rev-vdW-DF2 run on clean Si(111)-2×2 with adatoms, band of the rock of AsH2 bonded to Si (one mode per cell) at the reacting site after the step AsH3(g) → AsH2* + H* (at an adatom and the nearest rest atom (bare Si and bare Si)), 1.5 nm² cell (remark: the product may have lower forms) finished: harmonic wavenumber = 577 cm-1
PBEsol run on α-cristobalite SiO2(101) with a single-silanol density of 4.9 nm⁻², band of the antisymmetric Sn-N stretch of N bonded to two C and Sn (mixed with the skeletal bend at N bonded to two C and Sn; 2 modes per cell) at the reacting site after the step O-SiMe3* + Sn(NMe2)4 → O-Sn(NMe2)3* + SiMe3(NMe2) (earlier: SiMe3(NMe2) binds at O-H and loses NMe2 as HNMe2), A_cell = 1.6 nm² (remark: such values missed their lab check in r2SCAN+rVV10; the product may have lower forms) finished: intensity-weighted average harmonic wavenumber = 504 cm-1
r2SCAN+rVV10 run on bare Ru(0001), band of the symmetric N-C stretch of CH3 bonded to N (one mode per cell) at the reacting site after the step SiMe3* → SiMe2* + Me* (earlier: SiMe3(NMe2) dissociates at its bond to NMe2), 1.0 nm² cell (remark: such values missed their lab check in r2SCAN+rVV10; the product may have lower forms) finished: harmonic wavenumber = 925 cm-1, harmonic frequency with H replaced by D = 807 cm-1
rev-vdW-DF2 run on hydroxylated (0001) surface of α-Al2O3 at a bridging OH coverage of 15.3 nm⁻², band of the bend of CH bonded to two C and Ru (the 4th highest in wavenumber of 5 such; 2 modes per cell) at the reacting site after the step O-H* + RuCp2 → O-Ru(C5H5)* + CpH, A_cell = 1.4 nm² (remark: such values missed their lab check in r2SCAN+rVV10; the product may have lower forms) finished: intensity-weighted average harmonic wavenumber = 846 cm-1